Calculated properties

| Formula | Space group | System | Theory | Result |
|---|---|---|---|---|
| InAl4P5 | R3m | - | SCAN | electron effective mass 0.34 mₑ |
| H2MnO2 | - | sheet, +2% biaxial strain in its plane | PBE+D2 | IP 1.9 eV |
| molybdenum disulphide | - | free-standing 2D crystal, +3% uniaxial strain along the shortest lattice vector, other dimensions fixed | GGA-PBEsol | orientationally averaged effective hole mass (harmonic average) 2.038 mₑ; elastic strain energy 10.83 meV/atom; σ2D (uniaxial, tensile positive) 3.887 N/m |
| monoclinic LiFeS2O8 | C2/m, monoclinic | - | SevenNet-l3i5 (machine-learned potential) | incompressibility 30 GPa |